When trigonal ordered HgS₀.₅Se₀.₅ [P3m1] is calculated with PBE, the compression modulus is 45 GPa.
When VZrCN [R3m] is calculated with SevenNet-0 (machine-learned potential), the E_form is -0.97 eV/atom.
When trigonal PtGe [P-3m1] (on the lattice of SnGe) is calculated with LDA, the electronic density of states near the Fermi level (within about 0.2 eV) is 0.506 states/eV per atom.
When trigonal Fe₂YLaO₆ [P-3m1] is calculated with PBEsol (remark: not the ground state), the cell volume per atom is 13.0 Å³ per atom.